Compound, Symmetry, System, Theory, Remark, Result, measured
Ca2Al7, R-3m, -, r2SCAN meta-GGA, -, B0 65 GPa, -
SrLaAu3, Cmcm, -, r2SCAN meta-GGA, -, B0 61 GPa, -
Na3PdIn3O8, C2/m, -, r2SCAN meta-GGA, -, calculated density 5.59 g/cm³; E_hull (compound itself excluded from the hull) 70 meV atom⁻¹; atomisation energy per atom 4.04 eV/atom, -
Zn2Si2AsP3, C2, -, DD-RSH-CAM with spin-orbit coupling, -, calculated energy gap 1.9 eV, -
BaLaF5, P4/nmm, -, derived from G₀W₀@HSE06, -, band gap increase from HSE06 to G0W0 2.09 eV, -
Nb10C7, C2/m, -, r2SCAN meta-GGA, -, shear modulus 137 GPa; elastic modulus 345 GPa, -
spinel ZnFe2O4, Fd-3m, (311) surface, r2SCAN+U, may be polar, E_surf 1.4 J m-2, -
Sc4Pt7Si2(110) surface, Pbam, -, r2SCAN meta-GGA, -, E_surf 1.9 J m-2, -
PN5S3F2, R3m, -, r2SCAN+rVV10, -, B0 12 GPa, -
Sr2CuZn3, Imm2, -, r2SCAN meta-GGA, -, E_form -0.2 eV/atom, -
Li2Mn3F8, P-1, -, spin-polarised G₀W₀@HSE06 (with r2SCAN+U's spin-orbit coupling added), -, conduction band edge spin splitting (HSE06+G0W0 with SOC) 0.26 eV; fundamental gap from one-shot GW on top of HSE06 including spin–orbit effects 7.53 eV; offset of the lowest unoccupied d level above the conduction band edge from HSE06-based G₀W₀ including spin-orbit coupling 2.53 eV, -
Ni3Ir2, R-3m, (0001) surface, r2SCAN meta-GGA, -, E_surf 2.1 J m-2, -
NaSr3SbO6, R-3c, -, HSE06 hybrid DFT, -, calculated minimum direct energy gap 5.04 eV, -
In2TeS4, I-4, -, r2SCAN+rVV10, -, magnetization M 0.0 μB per atom, -
Nb6Sn5, Immm, -, r2SCAN meta-GGA, -, magnetization M 0.0 μB per atom, -
Ti2TaSn(110) surface, Cmcm, -, r2SCAN meta-GGA, -, E_surf 1.6 J m-2, -
Bi5Cu2O12, C2/m, -, r2SCAN meta-GGA, -, largest local moment 1.00 μ_B; saturation magnetization 0.23 T; modulus of the electron spin polarization P(EF) 86 %; E(lowest non-FM order) − E(FM) 11 meV per magnetic atom, -
CrOF, Pmn21, -, HSE06+D3, -, calculated energy gap 3.9 eV, -
Fe6Ga, C2/m, -, r2SCAN meta-GGA, -, largest local moment 2.71 μ_B; saturation magnetization 2.13 T; modulus of the electron spin polarization P(EF) 32 %; E(lowest non-FM order) − E(FM) 108 meV per magnetic atom, -
Rb5TlSe4(121) surface, Pmmn, -, r2SCAN+rVV10, -, E_surf 0.3 J m-2, -
orthorhombic perovskite NaSbO3, -, -, HSE06 hybrid DFT, -, calculated minimum direct energy gap 3.02 eV, "NaSbO3 (ilmenite, R-3): band gap 3.6 eV"
Sc3PtGe3(20-1) surface, C2/m, -, r2SCAN meta-GGA, -, vacuum work function 3.3 eV, -
MgAl2SnN4, I-42m, -, G₀W₀@HSE06, -, smallest direct quasiparticle gap from G0W0 on top of HSE06 4.14 eV; Eg^dir − Eg (HSE06+G0W0) 0.00 eV, -
TaWB2, Amm2, -, r2SCAN meta-GGA, -, E_form -0.6 eV/atom, -
BaV8O16, P-1, -, r2SCAN+U, the magnetic order is undecided, largest local moment 1.40 μ_B; saturation magnetization 0.40 T; E(lowest non-FM order) − E(FM) 1 meV per magnetic atom, -
CsCuCoF6, C2/c, -, r2SCAN meta-GGA, -, shear modulus 28 GPa; elastic modulus 71 GPa, -
Ag2CuPS4, I-4, -, derived from r2SCAN and from the RPA on formation and cohesion (on r2SCAN's orbitals), -, ΔEf(RPA) − ΔEf(DFT) 0.015 eV/atom, -
Eu2IrGa3, P63/mmc, -, r2SCAN meta-GGA, -, calculated density 9.85 g/cm³; E_hull (compound itself excluded from the hull) -22 meV atom⁻¹; atomisation energy per atom 4.03 eV/atom; density of states at the Fermi energy 0.81 per eV per atom, -
AgMnF6(010) surface, P-1, -, r2SCAN+U, -, IP 9.2 eV, -
ZnInGaS4, I-4, -, r2SCAN meta-GGA, -, E_form -0.9 eV/atom, -
Sb8Te9, R-3m, -, r2SCAN+rVV10, -, B0 33 GPa, -
chalcopyrite ZnGeSb2, I-42d, (101) surface, r2SCAN+rVV10, may be polar, E_surf 0.8 J m-2, -